{"compound": "MnSe", "space_group": "P-43m", "method": "r2SCAN", "E_f [eV per atom]": -0.74, "experiment": "MnSe (α, Fm-3m): formation enthalpy = -174.2 kJ/mol (298.15 K, weighted average of high-temperature measurements, vapour pressure and emf)"}
{"compound": "LuFe2Si2", "space_group": "I4/mmm", "system": "no spin", "method": "r2SCAN", "E_f [eV per atom]": -0.47}
{"compound": "FrKAu2Cl6", "space_group": "I-4m2", "method": "HSEsol", "E_f [eV per atom]": -1.08}
{"compound": "Rb3Re3AuAs3", "space_group": "P6_3/m", "method": "r²SCAN+rVV10", "E_f [eV per atom]": -0.24}
{"compound": "Ca5Te3O14", "space_group": "Cmce", "method": "r2SCAN", "E_f [eV per atom]": -2.27}
{"compound": "K2NaSb", "space_group": "P6_3/mmc", "method": "r²SCAN+rVV10", "E_f [eV per atom]": -0.58}
{"compound": "CoNiSn", "space_group": "P63/mmc", "method": "r²SCAN+rVV10", "E_f [eV per atom]": 0.11}
{"compound": "Ruddlesden-Popper Ba2PbO4", "space_group": "I4/mmm", "method": "PBE", "E_f [eV per atom]": -1.97}
{"compound": "La2Ac2N2Te3", "space_group": "C2/m", "method": "r²SCANh", "E_f [eV per atom]": -1.94}
{"compound": "D019 MoRh3", "method": "r2SCAN", "E_f [eV per atom]": -0.26}
{"compound": "SrLaTcN4", "space_group": "P21", "method": "r²SCAN+rVV10", "E_f [eV per atom]": -1.01}
{"compound": "BaH3BO4", "space_group": "P-1", "method": "r²SCAN+rVV10", "E_f [eV per atom]": -2.03}
{"compound": "CsKO", "space_group": "P4/nmm", "method": "r2SCAN", "E_f [eV per atom]": -1.11}
{"compound": "WRe2Al", "space_group": "Fm-3m", "method": "r2SCAN", "E_f [eV per atom]": -0.18}
{"compound": "LaSiI", "space_group": "P-3m1", "method": "optB86b-vdW", "E_f [eV per atom]": -1.15}
{"compound": "AlP", "space_group": "Pbca", "method": "r2SCAN", "E_f [eV per atom]": -0.67, "experiment": "AlP (F-43m): formation enthalpy = -166.5 kJ/mol, or -0.8628 eV/atom (single crystal, 298 K)"}
{"compound": "Pt3Cd", "space_group": "I4/mmm", "method": "r2SCAN", "E_f [eV per atom]": -0.19}
{"compound": "NaMo2O4", "space_group": "P2_1/m", "method": "PBEsol", "E_f [eV per atom]": -1.97}
{"compound": "CsYSe2", "space_group": "P6_3/mmc", "method": "PBE", "E_f [eV per atom]": -1.75}
{"compound": "NiBe5C", "space_group": "P4/mmm", "method": "PBE", "E_f [eV per atom]": -0.19}
{"compound": "CuFe2O4", "space_group": "C2/c", "method": "r2SCAN", "E_f [eV per atom]": -1.40, "experiment": "CuFe2O4 (tetragonal, I41/amd): formation enthalpy = -969 kJ/mol, or -1.435 eV/atom (298 K)"}
{"compound": "CsTeClF6", "space_group": "R3m", "method": "r2SCAN", "E_f [eV per atom]": -2.16}
{"compound": "SiH2F2·H2O", "space_group": "Cc", "method": "r²SCAN+D4", "E_f [eV per atom]": -1.44}
{"compound": "AgAl2Te3I", "space_group": "Cm", "method": "r²SCAN+rVV10", "E_f [eV per atom]": -0.48}